r2SCAN+U gives BaFe2O4 (Cmc21) a net magnetic moment μ of 0.00 μ_B/atom.
r2SCAN+U gives monoclinic KMo2O8V (C2/c) a net magnetic moment μ of 0.17 μ_B/atom.
r2SCAN+U predicts that cubic FeO6Ra2Sb (Fm-3m) has a net magnetic moment μ of 0.00 μ_B/atom.
r2SCAN+U gives monoclinic As2CrO7Zn (P21/c) a net magnetic moment μ of 0.00 μ_B/atom.
r2SCAN+U+rVV10 gives monoclinic Br6CsMn2 (C2/m) a net magnetic moment μ of 1.00 μ_B/atom.
r2SCAN+U gives monoclinic BiFe2GaO6 (C2/c) a net magnetic moment μ of 0.00 μ_B/atom.
r²SCAN predicts that monoclinic AmCClN2 (P21/m) has a net magnetic moment μ of 1.20 μ_B/atom.
r²SCAN predicts that hexagonal Mn6Sn6Zr (P6/mmm) has a net magnetic moment μ of 0.00 μ_B/atom.
r²SCAN gives orthorhombic InMgSc2 (Cmcm) a net magnetic moment μ of 0.00 μ_B/atom.
r²SCAN gives orthorhombic CrSn3V12 (Pmmm) a net magnetic moment μ of 0.00 μ_B/atom.
r2SCAN+U predicts that monoclinic BaBrFeO2 (C2/m) has a net magnetic moment μ of 0.00 μ_B/atom.
r2SCAN+U gives CrRhGeO6 (P42nm) a net magnetic moment μ of 0.11 μ_B/atom.